First-principles data

compound; symmetry; system; theory; remark; weakest principal silicon-29 hyperfine coupling [MHz]; intermediate-magnitude principal value of the ²⁹Si hyperfine tensor [MHz]; ²⁹Si HF tensor principal value A_ii (largest in magnitude) [MHz]
Si; -; selenium–selenium defect pair (Se_Si–Se_Si), charge +1, spin 1/2, about D3d symmetry, nucleus: Si with 3 Si at 2.32 to 2.35 Å and 1 Se at 2.40 Å, with the most spin, mean of 6 alike; hybrid DFT (HSE06); "probably depends on the cell's size; sensitive to the k-mesh; the isotropic part lacks core polarization"; -8.75; -8.80; -25.1
4H-SiC; -; gallium–oxygen defect pair (Ga_Si–O_C), 4H polytype, charge 0, spin 1/2, on the hexagonal site of Si and the quasi-cubic site of C, about C1 symmetry, nucleus: Si with 4 C at 1.88 to 1.89 Å, 2.9 Å from the atom with the most spin; hybrid DFT (HSE06); the isotropic part lacks core polarization; -29.8; -30.8; -34.1
beta-Si3N4; -; magnesium–phosphorus defect pair (Mg_Si–P_Si), charge 0, spin 1/2, about C1 symmetry, nucleus: Si with 4 N at 1.72 to 1.74 Å, 1.74 Å from the atom with the most spin, mean of 2 alike; hybrid DFT (HSE06); the isotropic part lacks core polarization; 28.1; 28.4; 29.2
zinc-blende Si0.5Ge0.5; F-43m; tin–vacancy defect pair (Sn_Ge–V_Si), an ordered alloy, charge +1, spin 1/2, about Cs symmetry, nucleus: Si with 3 Ge at 2.39 to 2.44 Å and 1 Sn at 2.68 Å, 5.86 Å from the atom with the most spin; hybrid DFT (HSE06); "sensitive to the k-mesh; the isotropic part lacks core polarization"; -45.7; -46.3; -73.2
ferroelectric orthorhombic HfO2; -; carbon–silicon defect pair (C_O–Si_Hf), charge -1, spin 1/2, on the O site with 4 Hf at a mean 2.18 Å, about C1 symmetry, nucleus: Si with 3 O at 1.68 to 1.74 Å and 1 C at 1.86 Å, part of the defect, 1.86 Å from the atom with the most spin; hybrid DFT (HSE06); "this charge is never the stable one; the electron may be partly the host's own; the isotropic part lacks core polarization"; 42.1; 44.4; 46.3
zircon-type ZrSiO4; -; substitutional fluorine on the oxygen site (F_O), charge 0, spin 1/2, about Cs symmetry, nucleus: Si with 4 O at 1.63 to 1.64 Å, 3.65 Å from the atom with the most spin; hybrid DFT (HSE06); "this charge is never the stable one; the isotropic part lacks core polarization"; -13.2; -13.3; -14.8
hafnon (HfSiO4); -; substitutional copper on the hafnium site (Cu_Hf), charge +1, spin 2, about C1 symmetry, nucleus: Si with 4 O at 1.60 to 1.71 Å, 4.11 Å from the atom with the most spin; hybrid DFT (HSE06); "a lower, rearranged state exists; the isotropic part lacks core polarization"; 6.65; 7.46; 7.98
Si2N2O; Cmc21; N on O's site next to N on O's site, charge -1, spin 1/2, about Cs symmetry, nucleus: Si with 1 O at 1.62 Å and 3 N at 1.72 Å, 4.17 Å from the atom with the most spin, mean of 2 alike; hybrid DFT (HSE06); "this charge is never the stable one; the isotropic part lacks core polarization"; -4.13; -4.32; -6.21
hexagonal La2O3; P-3m1; silicon–zirconium defect pair (Si_La–Zr_La), charge +1, spin 1/2, about Cs symmetry, nucleus: Si with 4 O at 1.64 to 1.70 Å, 1 Zr at 3.09 Å and 2 La at 3.23 Å, part of the defect, 3.09 Å from the atom with the most spin; hybrid DFT (HSE06); "this charge is never the stable one; the isotropic part lacks core polarization"; -38.6; -39.2; -40.2
rutile GeO2; -; silicon–vacancy defect pair (Si_Ge–V_O), charge +1, spin 1/2, about C2v symmetry, nucleus: Si with 5 O at 1.67 to 1.76 Å, part of the defect, 3.76 Å from the atom with the most spin; hybrid DFT (HSE06); "this charge is never the stable one; the isotropic part lacks core polarization"; -2.33; -2.45; -5.48
alpha-quartz SiO2; P3221; Zr on Si's site next to Zr on Si's site, charge +1, spin 1/2, about C1 symmetry, nucleus: Si with 4 O at 1.61 Å, 4.24 Å from the atom with the most spin; hybrid DFT (HSE06); the isotropic part lacks core polarization; -0.38; -0.59; -1.18